Calculated properties

1. orthorhombic TaW (space group #65): PBEsol energy of formation -0.06 eV per atom
2. hexagonal Zr3C2N (space group #182): PET-OMat-S (machine-learned potential) volume 12.8 Å³ per atom
3. orthorhombic Cd3SSe2 (space group #36): LAK computed smallest direct gap 1.400 eV
4. MnP-type platinum silicide, (010) face, 5.4 Å thick: r2SCAN density of states within about 0.4 eV of the Fermi level 0.401 states/eV per atom
5. monoclinic RuNiGe2 (space group #4), (100) face, 9.5 Å thick: PBE+rVV10L work function 4.47 eV
6. rutile GeO2 (space group P42/mnm), neutral Ge vacancy, 24-atom cell, O-rich: MACE-MPA-0 (machine-learned potential) defect formation energy 5.33 eV
7. tetragonal ScTaCo2 (space group #123), neutral H in an interstitial position, 32-atom supercell, elemental reference states: MACE-MPA-0 (machine-learned potential) defect formation energy -0.66 eV
8. Mo2SeTe3 (space group P3m1), As substituting for Te (site 1 of 3), 1 in 12: PET-OMat-S (machine-learned potential) (remark: doubtful: it includes the strain energy of another functional's geometry) substitution energy 0.48 eV
9. LuNbO4 (space group P2/c), (001) surface, 7.8 Å film: PBE ionization potential 7.32 eV
10. Ga8AlInAs10 (space group P-4): PBE+D3(BJ) (remark: doubtful: it includes the strain energy of another functional's geometry) energy of formation -0.29 eV per atom
11. monoclinic Cu3Se2 (space group #8), neutral Cu vacancy defect (7-fold site), supercell size: 30 atoms, chemical potential limit: Cu-rich: PBEsol defect formation energy 0.45 eV
12. tetragonal WRuO4 (space group #113), (001) face, 5.7 Å thick: PBE computed band gap 0.42 eV